Simulation summary

crystal, system, theory, remark, shortest bond from adsorbate B to surface B [Å], longest B-H bond length within the adsorbate [Å]
BH2 adsorbed on B-precovered Mo(110) with 23.2 B atoms per nm², A = 1.12 nm², rev-vdW-DF2, an adsorbed state may be short-lived, 1.69, 1.21